The (110) face of CaF2-type CoSi₂ (film 7.5 angstroms in thickness) was studied in PBE (remark: doubtful: it includes the strain energy of another functional's geometry), where its specific surface energy equals 1.73 J/m2. The (010) face of Ti₂VCN₂ (space group Immm) (film 8.3 angstroms in thickness) was studied in LDA (remark: doubtful: it includes the strain energy of another functional's geometry), where its specific surface energy equals 1.74 J/m2. The (010) face of InGaAlAs₃ (space group Cm) (film 6.2 angstroms in thickness) was studied in PBE, where its specific surface energy equals 0.59 J/m2. Within MACE-MPA-0 (machine-learned potential), the (100) face of HfZrTi₄N₆ (space group C2/m) (film 9.2 angstroms in thickness) is found to have a specific surface energy of 2.54 J/m2. Within r2SCAN, the (100) surface of FeB-type HfSi (space group Pnma) (13.8 Å film) (remark: doubtful: it includes the strain energy of another functional's geometry) is found to have a specific surface energy of 2.58 J/m2. The (100) face of cotunnite (PbCl₂) (film 15.1 angstroms in thickness) was studied in WC (remark: doubtful: it includes the strain energy of another functional's geometry), where its specific surface energy equals 0.55 J/m2. The (11-20) face of In₂SbBi (space group R3m) (film 4.8 angstroms in thickness) was studied in PET-MAD-S 1.6+D3(BJ) (machine-learned potential), where its specific surface energy equals 0.45 J/m2. The (010) face of ZrSiN₂O (space group Cc) (film 5.7 angstroms in thickness) was studied in MACE-MPA-0 (machine-learned potential), where its specific surface energy equals 1.37 J/m2. The (11-20) face of Be₂Cd₂HgTe₅ (space group R3m) (film 6.4 angstroms in thickness) was studied in r2SCAN (remark: doubtful: it includes the strain energy of another functional's geometry), where its specific surface energy equals 0.18 J/m2. Within PET-MAD-S 1.6 (machine-learned potential), the (10-10) face of wurtzite InSb (film 11.9 angstroms in thickness) is found to have a specific surface energy of 0.40 J/m2. Within r2SCAN, the (11-20) surface of Ti4C3N (space group R-3m) (7.6 Å film) (remark: doubtful: it includes the strain energy of another functional's geometry) is found to have a specific surface energy of 3.67 J/m2. Within r2SCAN+rVV10, the (110) face of NbRh (space group P4/mmm) (film 10.0 angstroms in thickness) (remark: doubtful: it includes the strain energy of another functional's geometry) is found to have a specific surface energy of 2.92 J/m2.